## YIrMg (Imma, #74)
WC results
density of states within about 0.4 eV of the Fermi level: 0.582 states/eV per atom

## SnO2, 2D form, bilayer, 180° twist, O on top of Sn
PBEsol results
calculated band gap: 2.20 eV

## GaSc2N3 (P-3m1, #164)
LDA results
formation energy: -1.64 eV per atom

## SnPbSi2CGe3 (Pm, #6), SL with (m, n) = (2, 2)
MACE-MPA-0 (machine-learned potential) results
shear modulus (Hill average): 13.28 GPa
Young's modulus (Hill average): 36.52 GPa
Poisson's ratio (Hill average): 0.375
longitudinal speed of sound in a polycrystal: 3.452 km/s
transverse speed of sound in a polycrystal: 1.542 km/s
elastic Debye temperature: 182.8 K

## ordered In0.5Ga0.5Te, 2D form, bilayer, 180° twist, Te above a hollow site
PBE+D3(BJ) results
binding energy of the two layers: 0.312 J/m²

## FeNiSeTe (P3m1, #156), SL with (m, n) = (1, 1)
PET-OMat-S (machine-learned potential) results
formation energy: -0.05 eV per atom

## HfNbC2 (P-6m2, #187)
PBE results
calculated band gap: 0.00 eV

## ordered Al0.5Ga0.5As (P3m1, #156), SL with (m, n) = (4, 4)
PBEsol results
density: 4.490 g/cm³
mean distance to the nearest neighbour: 2.453 Å
lattice constant a: 4.000 Å
lattice constant c: 26.33 Å
mean distance from Ga to its 4 nearest neighbours: 2.455 Å
mean distance from Al to its 4 nearest neighbours: 2.457 Å

## PbSe, 2D form
r2SCAN results
calculated smallest direct gap: 2.454 eV

## ordered Sn0.75Si0.125Ge0.125 (P-4m2, #115), SL with (m, n) = (2, 2)
PET-MAD-S 1.6 (machine-learned potential) results
volume: 31.8 Å³ per atom

## InGaS2, sheet, two layers, parallel, S over Ga
r2SCAN+D3(BJ) results
remark: doubtful
electron affinity: 4.16 eV

## otavite (CdCO3)
PBEsol results
electron effective mass: 0.58 electron masses

## LiCuClBr (Pm, #6), SL with (m, n) = (1, 1)
PBE+D3 results
electron effective mass: 0.29 electron masses

## Ag2Cu4SnAu (P3m1), 2 + 2 superlattice
PBEsol results
formation energy: 0.17 eV per atom

## ordered InAl0.5Ga0.5O3 (P-3m1, #164), SL with (m, n) = (2, 2)
PBEsol results
formation energy: -2.10 eV per atom

## ordered WS0.5Se1.5 (P-3m1, #164)
GFN1-xTB (tight binding) results
volume: 18.3 Å³ per atom